Calculated properties

HSE06+D3(BJ) run on Ga6Te4SeS (space group Cm) finished: computed E_g^dir = 1.682 eV, hole effective mass m_h* harmonically averaged over directions = 0.469 mₑ
r2SCAN meta-GGA run on Tl4SSe (space group C2/m), (010) surface, 6.5 Å film finished: CBM depth below vacuum = 3.3 eV
r²SCAN+rVV10 run on SnCdBr2I2 (space group C2/m) finished: average volume per atom = 35 Å3/atom
DFT-LDA run on AlAsSe₃ (space group C2/m, monoclinic), neutral selenium vacancy (VSe) (next to 3 Al), periodic cell with 30 atoms finished: computed width of the largest electronic gap close to E_F = 0.546 eV, computed HOMO-LUMO gap = 0.546 eV
MACE-MPA-0 (machine-learned potential) run on BaYbLuNiO₅ (space group Imm2, orthorhombic) finished: bulk modulus = 120 GPa
HSE06 hybrid DFT run on Cs₄Au₃Ag (space group Pmm2, orthorhombic), neutral cesium vacancy (VCs) (next to 7 Au), periodic cell with 32 atoms finished: computed HOMO-LUMO gap = 0.000 eV
r2SCAN meta-GGA run on Y₄CuIn (space group P2₁/m, monoclinic) finished: minimum distance between any two atoms = 2.711 Å
DFT (PBEsol) run on SrGeO₃ (space group Pm3̄m, cubic), tantalum at the strontium position (TaSr), substitution level 1/8 finished: ΔE_sub = 3.3 eV
r²SCAN+SOC run on (101)-oriented TaAl₆ surface (space group I4/mmm, tetragonal), 8.4 Å slab finished: γ_surf = 1.5 J m-2
WC run on LaVO4 (space group I41/a), (001) surface, 11.9 Å film finished: CBM depth below vacuum = 3.6 eV
DFT (PBEsol) run on InMnI₃ (space group C2/m, monoclinic) (remark: not the ground state) finished: minimum distance between any two atoms = 2.613 Å
vdW-DF2 run on Pd₈SbSe₂ (space group C2/m, monoclinic) finished: computed band gap = 0.0 eV
r²SCAN+SOC run on WAl₂ (space group Fmmm, orthorhombic) finished: average DOS within approximately ±0.4 eV of the Fermi level = 0.725 states/eV per atom
HSE06 hybrid DFT run on (001)-oriented Sr₄Ag surface (space group I4/m, tetragonal), 4.0 Å slab (remark: doubtful) finished: CBM depth below vacuum = 2.6 eV
vdW-DF-C09 run on (001)-oriented Ni₅Ga₆ surface (space group Immm, orthorhombic), 5.9 Å slab finished: workfunction = 4.6 eV
optPBE-vdW run on BaPdSeS (space group P2₁/m, monoclinic) finished: Voigt–Reuss–Hill shear modulus = 16.50 GPa, VRH-averaged elastic modulus E = 43.30 GPa, maximum zone-centre phonon frequency ω_max of the modelled cell = 286.8 1/cm, E_mix (ref. BaPdS₂ and BaPdSe₂, both Cmcm) = 3.868 meV/atom, Poisson's ratio ν_H in the Hill approximation = 0.312, longitudinal sound velocity v_l (polycrystalline) = 3.361 km/s